DFT results

## α-Al2O3 [R-3c], Si on Al's site next to a vacancy of Al, charge -1, spin 1/2, about C1 symmetry, nucleus: Al with 6 O at 1.86 to 1.94 Å, 1.89 Å from the atom with the most spin
hybrid DFT (HSE06) results
remark: the isotropic part lacks core polarization
principal ²⁷Al hyperfine value (smallest in size): -17.3 MHz
principal ²⁷Al hyperfine value (middle in size): -20.5 MHz
principal ²⁷Al hyperfine value (largest in size): -20.8 MHz

## tetragonal P4mm KNbO3(001) slab between two TiC(001) contacts held at the same potential, 17 cation planes thick, ending in KO, rock-salt TiC strained to fit the film, abrupt single-domain model, planes counted from the interface that the polarization points away from
r²SCAN+rVV10 results
remark: not checked against measurements; the electrode is strained by up to 8.1%
density of states at the Fermi level in cation plane 7: 0.00032 per eV per cation
density of states at the Fermi level in cation plane 8: 0.036 per eV per cation
density of states at the Fermi level in cation plane 9: 0.0010 per eV per cation
density of states at the Fermi level in cation plane 10: 0.11 per eV per cation
density of states at the Fermi level in cation plane 11: 0.0026 per eV per cation
density of states at the Fermi level in cation plane 12: 0.23 per eV per cation

## low-density amorphous InGaZnO4 (5.24 g/cm³), O atom (of a hydroxyl; neighbours In at 2.18 Å (which has 3 O), In at 2.38 Å (6 O), In at 2.42 Å (5 O); H at 0.969 Å; 0.97 Å from the defect) at interstitial H (charge -1; as a hydroxyl; nearest metals Ga at 2.6 Å, In at 2.7 Å, In at 2.7 Å, In at 2.9 Å and Zn at 3.0 Å)
HSE06 on r²SCAN geometries results
remark: such values missed their lab check; a learned potential made the glass; metals trap two of the electrons, and in HSE06 such forms are almost never as stable as charge +1; includes a lasting rearrangement of the glass
quadrupole coupling C_Q of ¹⁷O: -6.46 MHz
field-gradient asymmetry η: 0.54

## gas-phase reaction TiCl3(NHiPr) → TiCl3(NH2) + propene
PBE0-D3(BJ) results
remark: not checked against measurements
activation enthalpy at 298 K (one step): 267.1 kJ/mol
activation entropy at 298 K and 1 bar (one step): 13 J/(mol K)